DFT results

quartz-type GeO2, Ti replacing Ge (Ti_Ge), charge +1, spin 1/2, about C1 symmetry, nucleus: Ge with 4 O at 1.71 to 1.85 Å, 1.85 Å from the atom with the most spin / PBEsol on HSE06 geometries (remark: a lower, rearranged state exists) / germanium-73 quadrupole coupling constant (QCC) -43.6 MHz / ∫(ρ↑ − ρ↓) dV over the atom's Voronoi cell -0.007 electrons